First-principles data

[r2SCAN meta-GGA] amorphous InGaZnO4, In atom (with a share of the trapped electrons; neighbours O at 2.32, 2.37 and 2.51 Å; nearest metal Zn at 3.05 Å; 3.56 Å from the defect) at interstitial H (charge -1; as a hydroxyl; nearest metals Ga at 2.4 Å, In at 2.6 Å, Ga at 2.7 Å, Zn at 2.8 Å and In at 3.3 Å) (remark: a learned potential made the glass; it may ionize in a larger cell; metals trap two of the electrons, and in HSE06 such forms are almost never as stable as charge +1): gain of s electrons in the atom's sphere (relative to the same atom without the defect) = 0.41